Computed values

1. HfTi$_{3}$O$_{8}$ [I4/mmm, #139]: MACE-MPA-0 (machine-learned potential) enthalpy of formation -3.10 eV per atom
2. MoNbN$_{2}$ [P-6m2, #187]: GGA-PBE enthalpy of formation -0.61 eV per atom
3. TbNiSn [Pnma, #62]: GGA-PBE enthalpy of formation -0.67 eV per atom
4. Ca$_{2}$TiRuO$_{6}$ [I4/m, #87]: SevenNet-0 (machine-learned potential) enthalpy of formation -2.48 eV per atom
5. Mg5Zn2Se7 [Immm]: vdW-DF-cx enthalpy of formation -1.11 eV per atom
6. GaAlBN$_{3}$ [P3m1, #156]: GGA-PBEsol (remark: doubtful: it includes the strain energy of another functional's geometry) enthalpy of formation -0.76 eV per atom
7. CaCdLi$_{10}$ [P6/mmm, #191]: GGA-PBE enthalpy of formation 0.04 eV per atom
8. Rb$_{3}$Au$_{3}$Sb$_{2}$ [R-3m, #166]: RPBE (remark: doubtful: it includes the strain energy of another functional's geometry) enthalpy of formation -0.49 eV per atom
9. ZrTi2W3N6 [P3m1]: GGA-PBEsol enthalpy of formation -1.04 eV per atom
10. ZrVN$_{2}$ [P-6m2, #187]: SevenNet-0 (machine-learned potential) enthalpy of formation -1.22 eV per atom
11. Sr$_{2}$CaTa$_{3}$O$_{9}$ [P4/mmm, #123]: LAK (remark: doubtful: it includes the strain energy of another functional's geometry) enthalpy of formation -3.11 eV per atom
12. WTi$_{3}$Te$_{8}$ [P-6m2, #187]: rVV10 enthalpy of formation -0.39 eV per atom